compound & space group & case & theory & remark & result \\
\hline
Ge3Si3N8 & Pm & -1.5% uniaxial strain along [100] & PET-OMAD-S+D3(BJ) (machine-learned potential) & - & volume 11 Å³/atom \\
ScAlYLaO$_{6}$ & R3 & - & MACE-MPA-0 (machine-learned potential) & - & bulk modulus 122 GPa \\
mercury lead phosphide Hg$_{2}$PbP$_{2}$ & P$\bar{4}$m2 & P = 6 GPa & LAK & - & density of states within about 0.2 eV of the Fermi level 0.380 states/eV per atom \\
GeSb2S2Te2 & - & sheet & HSE06@PBE & doubtful & electron affinity 4.4 eV \\
lead cadmium selenide PbCdSe$_{2}$ & P3m1 & - & GLLB-SC & doubtful & hole mass (harmonic mean over directions) 0.661 m_e \\
Bi$_{3}$SbTe$_{6}$ & - & isolated sheet, ε$_{xx}$ = +2.4%, other strain components zero, x ∥ shortest lattice vector & revPBE+D3(BJ) & - & ionization energy 5.1 eV \\
AlGa$_{2}$PAs$_{2}$ & Imm2 & - & GGA-PBE & - & hole mass (harmonic mean over directions) 0.156 m_e; shear modulus (Hill average) 43.27 GPa; Young's modulus (Hill average) 107.2 GPa \\
sinoite (disilicon dinitride oxide) & - & - & WC & - & mean electron effective mass 0.51 m_e \\